First-principles data

According to r2SCAN meta-GGA, Li2ZnSiTe4 (space group I-42m) has a lattice thermal conductivity along a at 300 K by the Boltzmann equation in r2SCAN of 6.95 W/(m K), a lattice thermal conductivity along b at 300 K by the Boltzmann equation in r2SCAN of 6.95 W/(m K), a lattice thermal conductivity along c at 300 K by the Boltzmann equation in r2SCAN of 3.26 W/(m K), a free path beyond which half of the heat is carried at 300 K by the Boltzmann equation in r2SCAN of 56.0 nm, a mean lattice thermal conductivity with one isotope of each element at 300 K by the Boltzmann equation in r2SCAN of 5.94 W/(m K) and a share of the heat-carrying phonons' scattering that is by four-phonon collisions at 300 K by the Boltzmann equation in r2SCAN of 15.6 %.

At the r2SCAN+rVV10 level, KCo2N2 (space group I4/mcm) shows a spin polarisation of the current, negative for the minority spin of 0.00 %, a root-mean-square Fermi velocity of 4.79 10⁵ m/s, a lowest plasma frequency of any direction of 0.11 eV, a resistivity times mean free path of 49.0 10⁻¹⁶ Ω m², a resistivity times mean free path, along the best axis of 32.7 10⁻¹⁶ Ω m² and a plasma frequency along a of 2.73 eV.